When an isolated Hf adatom at a close-packed step edge of W(110) is calculated with r2SCAN+rVV10 (remark: this method missed its lab check on barriers; the slab's magnetism may be an artefact), the edge-diffusion activation barrier at the lower step edge (hop mechanism) is 0.646 eV, the EES (hopping), descent saddle relative to terrace saddle is 1.709 eV and the step-edge (Ehrlich–Schwoebel) barrier for interlayer exchange, descent saddle minus terrace saddle is 1.617 eV.